DFT results

When O6TaV3 (R3, rhombohedral) (temperature: 300) is calculated with r2SCAN+U (remark: without scattering by spins), the largest eigenvalue of κ_lat (r2SCAN+U, phonon BTE, T = 300 K) is 15.28 W/(m K), the average lattice thermal conductivity of the isotopically pure crystal at 300 K (BTE, r2SCAN+U) is 14.31 W/(m K), the r2SCAN+U phonon thermal conductivity in the a direction at 300 K from Boltzmann transport theory is 13.82 W/(m K), the lattice thermal conductivity along the b axis at 300 K (BTE, r2SCAN+U) is 13.82 W/(m K) and the κL along c at 300 K (r2SCAN+U, phonon BTE) is 15.28 W/(m K). When ScVCrGa (F-43m) is calculated with r²SCAN, the net magnetic moment μ is 0.2 Bohr magnetons per atom.